Computed values

compound & space group & functional & result \\
\hline
YPtSi & Pnma & r2SCAN meta-GGA & modulus of rigidity (G) 68 GPa; E 176 GPa \\
Be$_{2}$NiFeO$_{4}$ & P-3m1 & r²SCAN+U & E$_{f}$ -2.00 eV per atom \\
SrGa$_{2}$N$_{2}$ & R-3m & r2SCAN meta-GGA & volume 14.4 Å3/atom \\
Na5LiSi2O7 & P1 & HSE06 hybrid DFT & calculated VBM–CBM gap 5.09 eV \\